Simulation summary

β-Si₃N₄(0001) surface terminated with 6.0 NH₂ and 6.0 NH per nm², band of the Mo-N stretch of N bonded to Mo and Si (mixed with the twist of NH2 bonded to two Si; Si-N stretch of N bonded to Mo and Si; one mode per cell) at the reacting site before the step N-MoF5* + NH3 → N-MoF4(NH2)* + HF (earlier: MoF6 binds at N-H and loses F as HF; one surface proton had also moved), in-plane cell area of 1.5 nm²
functional: DFT (PBEsol)
remark: not checked against measurements; rough, from few k-points
in-plane IR intensity per cell (x + y): 37 km/mol

(2×1)-reconstructed Ge(100) surface with each dimer capped by one OH and one H and all OH on the same side of the row, band of the O-H stretch of hydrogen-bonded OH bonded to Ge (one mode per cell) at the reacting site after the step O-H* + Hf(NMe2)4 → O-Hf(NMe2)3* + HNMe2, in-plane cell area of 1.3 nm²
functional: DFT (PBEsol)
remark: not checked against measurements; the product may have lower forms
I_IR per cell (E ⊥ surface): 320 km/mol

silicon (001) (clean, 2x1 reconstruction), band of the antisymmetric Si-Cl stretch of Cl bonded to Si (one mode per cell) at the reacting site after the step SiH2Cl2(g) → SiHCl2* + H* (at the two atoms of one dimer (bare Si and bare Ge)), in-plane cell area of 2.4 nm²
functional: DFT (PBEsol)
remark: not checked against measurements; the product may have lower forms
I_IR per cell (E ⊥ surface): 1.0 km/mol

a-SiO₂ surface at a coverage of 4.1 OH/nm², band of the symmetric C-H stretch of CH3 bonded to N (2 modes per cell) at the reacting site after the step O-H* + SiMe3(NMe2) → O-SiMe2(NMe2)* + CH4, in-plane cell area of 1.5 nm²
functional: rev-vdW-DF2
remark: not checked against measurements; one small patch, and a learned potential made the glass; the product may have lower forms
I_IR per cell (E ⊥ surface): 11 km/mol

AlN(10-10) slab with a single H adsorbed on every top-layer N and a single NH₂ on every top-layer Al, band of the Al-N stretch of NH2 bonded to Al (mixed with the rock of NH2 bonded to Al; motion of the slab's own bonds; the higher in wavenumber of 2 such; one mode per cell) at the reacting site before the step N-H* + Hf(NMe2)4 → N-Hf(NMe2)3* + HNMe2, in-plane cell area of 0.9 nm²
functional: r2SCAN+rVV10
remark: not checked against measurements
I_IR per cell (E ⊥ surface): 33 km/mol

hydroxylated α-Al₂O₃(0001) (15.3 bridging OH/nm²), band of the antisymmetric deformation of CH3 bonded to Si (mixed with the antisymmetric deformation of CH3 bonded to N; 4 modes per cell) at the reacting site after the step O-H* + SiMe2(NMe2)2 → O-SiMe2(NMe2)* + HNMe2, in-plane cell area of 1.4 nm²
functional: rev-vdW-DF2
remark: not checked against measurements; the product may have lower forms
I_IR per cell (E ⊥ surface): 0.1 km/mol

bare Ru(0001), band of the Ru-N stretch of NH2 bonded to N and Ru (mixed with the skeletal bend at NH bonded to N and two Ru; one mode per cell) at the reacting site after the step N2H4 → NHNH2* + H* (N2H4 dissociates at a bond to H), 1.0 nm² cell
functional: rev-vdW-DF2
remark: not checked against measurements; the product may have lower forms
I_IR per cell (E ⊥ surface): 0.2 km/mol

otherwise H-covered 4H-SiC(11-20), band of the bend of SiH bonded to three C (mixed with the motion of the slab's own bonds; skeletal bend at C bonded to four Si; the 2nd highest in wavenumber of 3 such; 8 modes per cell) at the reacting site after the step SiH4(g) → SiH3* + H* (at two bonded surface atoms (bare Si and bare C)), 1.1 nm² cell
functional: rev-vdW-DF2
remark: not checked against measurements; the product may have lower forms; less sure, as it couples to atoms that were held
I_IR per cell (E ⊥ surface): 20 km/mol

hydroxylated (-111) face of monoclinic-phase HfO₂ with singly coordinated OH at 2.3 nm⁻² and bridging OH at 2.3 nm⁻², band of the bend of OH bonded to two Hf (the higher in wavenumber of 2 such; 3 modes per cell), in-plane cell area of 1.3 nm²
functional: r2SCAN+rVV10
remark: not checked against measurements
I_IR per cell (E ⊥ surface): 1.8 km/mol

clean Si0.75Ge0.25(001)-2×1, band of the bend of SiH bonded to two Cl and Si (the higher in wavenumber of 2 such; one mode per cell) at the reacting site after the step SiH2Cl2(g) → SiHCl2* + H* (at the two atoms of one dimer (bare Si and bare Si)), 2.4 nm² cell
functional: DFT (PBEsol)
remark: not checked against measurements; the product may have lower forms
I_IR per cell (E ⊥ surface): 0.1 km/mol

GaN(0001) slab with its topmost Ga atoms present as 75% Ga–OH and 25% Ga–H₂O, band of the scissor of OH2 bonded to Ga (the higher in wavenumber of 2 such; one mode per cell), in-plane cell area of 1.0 nm²
functional: DFT (PBEsol)
remark: not checked against measurements; the slab has an unscreened polarization field
I_IR per cell (E ⊥ surface): 4.8 km/mol